First-principles data

When the 193Ir Mössbauer resonance in Sr2IrPdAl4 (Amm2, orthorhombic) is calculated with DFT (r2SCAN), the quadrupole splitting (Ir) is 3.84 mm/s, the field gradient Vzz (Ir) is 24.8 ×10²¹ V/m² and the field gradient's asymmetry (Ir) is 0.13.
When As10Te3 (R-3m, rhombohedral) is calculated with r2SCAN+rVV10, the lowest plasmon is 18.51 eV and the width of hyperbolic range is 0.00 eV.
We ran DFT (r2SCAN) on Ca2LaAg (Cmcm, orthorhombic) and found that its net moment is 0.00 μB/atom.
When P-62m Pd2Si(10-10) on Fm-3m TiN(100) is calculated with r2SCAN+rVV10, the work of separation is 1.74 J/m², the shortest distance across is 2.25 Å and the contact potential is 1.91 eV.
We ran DFT (r2SCAN) on CrNi3Pd4 (C2/m) and found that its energy of formation is 0.00 eV/atom.
When Ca2LaNi8Pt (R-3m) is calculated with r2SCAN+SOC, the magnetic anisotropy constant is 0.14 MJ/m³ and the magnetic anisotropy energy is 0.020 meV per magnetic atom.
When the 197Au Mössbauer resonance in Ag2Au4In (I4/mmm, tetragonal) is calculated with DFT (r2SCAN), the quadrupole splitting (Au) is -1.15 mm/s, the field gradient Vzz (Au) is -10.0 ×10²¹ V/m² and the field gradient's asymmetry (Au) is 0.74.
When Y2Co(SO4)2(TeO3)2 (P-1, triclinic) (at a temperature of 300 K) is calculated with r2SCAN+U, the lattice thermal conductivity is 1.9 W/(m K), the isotopically pure lattice thermal conductivity is 1.9 W/(m K), the lattice thermal conductivity in 100 nm grains is 1.6 W/(m K), the lattice thermal diffusivity is 0.92 mm²/s and the heat capacity weighted anharmonic linewidth percent of frequency is 2.6.
We ran DFT (r2SCAN) on Ca6PN2 (C2/m, monoclinic) and found that its mean Bader basin volume (Ca) is 18.5 Å³, its mean Bader basin volume (P) is 46.0 Å³ and its mean Bader basin volume (N) is 23.6 Å³.
When BaPd4Pt (Cmmm, orthorhombic) is calculated with DFT (r2SCAN), the field gradient Vzz (Pt) is -10.7 ×10²¹ V/m² and the field gradient's asymmetry (Pt) is 0.90.
We ran DFT (r2SCAN) on ordered V2Ga0.5Al0.5 (P4/mmm, tetragonal) and found that its energy above hull is 65 meV/atom.
When an orthorhombic BaNb2O6(010)/cubic Bi2Sn2O7(110) stack is calculated with r2SCAN+rVV10 with HSE06 band edges, the conduction offset (film less substrate) is -0.05 eV.